DFT results

Formula, System, Method, Remark, Result
bare Ru(0001), "reaction Ru(cymene)(chd) → C16H21Ru* + H* (by C-H scission; Ru(cymene)(chd) = (1,3-cyclohexadiene)(p-cymene)ruthenium) at a full inhibitor layer of aniline (bound by aniline → C6H6N* + ½ H2; 1.9 per nm²), less one molecule per cell,, 1.57 nm² cell, gas at 10 Pa", transition-state theory on optB88-vdW//r2SCAN+rVV10, not checked against measurements; a higher saddle may lie on the way; assumes that the H is carried off; crowded by its periodic images; with estimated vibrations, "base-10 logarithm of the per-site net rate in s⁻¹ at 150 °C, assuming no competing reactions 4.2; base-10 logarithm of the per-site net rate in s⁻¹ at 250 °C, assuming no competing reactions 4.1; base-10 logarithm of the per-site net rate in s⁻¹ at 350 °C, assuming no competing reactions 4.1"
methyl-functionalized amorphous SiO₂ (model of SiOCH) with 2.8 Si-CH₃/nm² and 1.4 OH/nm², "reaction O-H* + Ru(cymene)(chd) → O-Ru(cymene)(chd·H)* (Ru(cymene)(chd) = (1,3-cyclohexadiene)(p-cymene)ruthenium) at a full inhibitor layer of (dimethylamino)trimethylsilane (bound by SiMe3(NMe2) + H* → SiC3H9* + C2H7N; 0.7 per nm²), 1.45 nm² supercell, gas pressure 10 Pa", transition-state theory on r2SCAN+rVV10, "not checked against measurements; from a constrained structure, not a true saddle; one patch of a glass that a learned potential made; the product can fall back, so it assumes a further step that takes 1 s; the slab may have a lower form; with estimated vibrations", "base-10 logarithm of the per-site net rate in s⁻¹ at 150 °C, assuming no competing reactions -14.5; base-10 logarithm of the per-site net rate in s⁻¹ at 250 °C, assuming no competing reactions -13.5; base-10 logarithm of the per-site net rate in s⁻¹ at 350 °C, assuming no competing reactions -13.9"
bare W(110) slab, "reaction [CH3O3S]* + MoCl5 → Cl* + [CH3O3S]MoCl4* at a full inhibitor layer of methanesulfonic acid (bound by MeSO3H → CH3SO3* + ½ H2; 6.1 per nm²), less one molecule per cell,, 1.48 nm² supercell, gas pressure 10 Pa", transition-state theory on rev-vdW-DF2//r2SCAN+rVV10, "not checked against measurements; the product can fall back, so it assumes a further step that takes 1 s; the reference layer relaxed to a lower form; with estimated vibrations", "base-10 logarithm of the per-site net rate in s⁻¹ at 250 °C, assuming no competing reactions -16.2; base-10 logarithm of the per-site net rate in s⁻¹ at 400 °C, assuming no competing reactions -13.6; base-10 logarithm of the per-site net rate in s⁻¹ at 550 °C, assuming no competing reactions -13.6"
a-Al₂O₃ with a surface OH coverage of 7.2 per nm², "reaction O-H* + Mo(NtBu)2(NMe2)2 → O-Mo(NtBu)2(NMe2)* + HNMe2 (Mo(NtBu)2(NMe2)2 = bis(tert-butylimido)bis(dimethylamido)molybdenum) at a full inhibitor layer of (dimethylamino)trimethylsilane (bound by SiMe3(NMe2) + H* → SiC3H9* + C2H7N; 2.7 per nm²), 1.11 nm² supercell, gas pressure 10 Pa", transition-state theory on HSE06-D3(BJ)//r2SCAN+rVV10, not checked against measurements; crowded by its periodic images; one patch of a glass that a learned potential made; the slab has a lower form; with estimated vibrations, "base-10 logarithm of the per-site net rate in s⁻¹ at 150 °C, assuming no competing reactions -31.8; base-10 logarithm of the per-site net rate in s⁻¹ at 250 °C, assuming no competing reactions -26.9; base-10 logarithm of the per-site net rate in s⁻¹ at 350 °C, assuming no competing reactions -23.4"
bare amorphous HfO₂ substrate, "reaction [C2H6N]* + MoCl5 → Cl* + [C2H6N]MoCl4* at a full inhibitor layer of (dimethylamino)trimethylsilane (bound by SiMe3(NMe2) → SiC3H9* + C2H6N*; 0.8 per nm²), 1.19 nm² supercell, gas pressure 10 Pa", transition-state theory on rev-vdW-DF2//r2SCAN+rVV10, "not checked against measurements; from a constrained structure, not a true saddle; one patch of a glass that a learned potential made; the true top may be higher; with estimated vibrations", "base-10 logarithm of the per-site net rate in s⁻¹ at 250 °C, assuming no competing reactions -4.0; base-10 logarithm of the per-site net rate in s⁻¹ at 400 °C, assuming no competing reactions -0.2; base-10 logarithm of the per-site net rate in s⁻¹ at 550 °C, assuming no competing reactions 1.2"
amorphous Si3N4 with 4.3 NH2 and 4.3 NH per nm², "reaction N-H* + Hf(MeCp)2Me(OMe) → N-Hf(MeCp)2Me* + MeOH (Hf(MeCp)2Me(OMe) = methoxo(methyl)bis(methylcyclopentadienyl)hafnium) at a full inhibitor layer of acetylacetone (enol) (bound by Hacac + NH2* → C5H7O2* + NH3; 3.4 per nm²), less one molecule per cell,, 1.16 nm² cell, gas at 10 Pa", transition-state theory on ωB97M-V//r2SCAN+rVV10, not checked against measurements; a higher saddle may lie on the way; a spectator ligand has slipped on or left its metal; its edge-sharing tetrahedra may be unusually reactive; one patch of a glass that a learned potential made; the slab has a lower form; with estimated vibrations, "base-10 logarithm of the per-site net rate in s⁻¹ at 150 °C, assuming no competing reactions -32.2; base-10 logarithm of the per-site net rate in s⁻¹ at 250 °C, assuming no competing reactions -27.0; base-10 logarithm of the per-site net rate in s⁻¹ at 350 °C, assuming no competing reactions -23.5"
pristine TiN(100), "reaction PhNMe2 → C8H10N* + H* (by C-H scission, on the surface's metal atoms; PhNMe2 = N,N-dimethylaniline), 1.16 nm² supercell, gas pressure 10 Pa", transition-state theory on r2SCAN+rVV10, this method missed its lab check on sticking probabilities; assumes that the H is carried off, "base-10 logarithm of the per-site net rate in s⁻¹ at 150 °C, assuming no competing reactions -4.9; base-10 logarithm of the per-site net rate in s⁻¹ at 250 °C, assuming no competing reactions -2.9; base-10 logarithm of the per-site net rate in s⁻¹ at 350 °C, assuming no competing reactions -2.7; base-10 logarithm of the per-site net rate in s⁻¹ at 450 °C, assuming no competing reactions -2.5"
bare Mo(110) slab, "reaction MoOCl4 → MoOCl3* + Cl* at a full inhibitor layer of trimethoxy(propyl)silane (bound by Si(nPr)(OMe)3 → SiC5H13O2* + CH2O* + ½ H2; 2.0 per nm²), 1.54 nm² supercell, gas pressure 10 Pa", transition-state theory on rev-vdW-DF2//r2SCAN+rVV10, "not checked against measurements; an unconfirmed saddle; the inhibitors move aside, over an unknown barrier; the product can fall back, so it assumes a further step that takes 1 s; with estimated vibrations", "base-10 logarithm of the per-site net rate in s⁻¹ at 250 °C, assuming no competing reactions -0.5; base-10 logarithm of the per-site net rate in s⁻¹ at 400 °C, assuming no competing reactions -0.4; base-10 logarithm of the per-site net rate in s⁻¹ at 550 °C, assuming no competing reactions -0.3"
"monoclinic ZrO₂(1̄11), hydroxylated (4.5 bridging OH per nm²)", "reaction HfCp2Cl2 → Hf(C5H5)2Cl* + Cl* (HfCp2Cl2 = dichlorobis(cyclopentadienyl)hafnium), 1.33 nm² supercell, gas pressure 10 Pa", transition-state theory on rev-vdW-DF2//r2SCAN+rVV10, "this method missed its lab check on sticking probabilities; includes a rearrangement of the surface; the product can fall back, so it assumes a further step that takes 1 s", "base-10 logarithm of the per-site net rate in s⁻¹ at 150 °C, assuming no competing reactions 2.9; base-10 logarithm of the per-site net rate in s⁻¹ at 250 °C, assuming no competing reactions 0.1; base-10 logarithm of the per-site net rate in s⁻¹ at 350 °C, assuming no competing reactions -2.2; base-10 logarithm of the per-site net rate in s⁻¹ at 450 °C, assuming no competing reactions -4.0"
bare Cu(111) slab, "reaction Ru(EtCp)2 → C14H17Ru* + H* (by C-H scission; Ru(EtCp)2 = bis(ethylcyclopentadienyl)ruthenium) at a full inhibitor layer of 1,3-dimethylimidazol-2-ylidene (bound by IMe → C5H7N2* + ½ H2; 3.4 per nm²), less one molecule per cell,, 1.48 nm² supercell, gas pressure 10 Pa", transition-state theory on r2SCAN+rVV10, not checked against measurements; an unconfirmed saddle; assumes that the H is carried off; with estimated vibrations, "base-10 logarithm of the per-site net rate in s⁻¹ at 150 °C, assuming no competing reactions -8.6; base-10 logarithm of the per-site net rate in s⁻¹ at 250 °C, assuming no competing reactions -7.1; base-10 logarithm of the per-site net rate in s⁻¹ at 350 °C, assuming no competing reactions -6.0"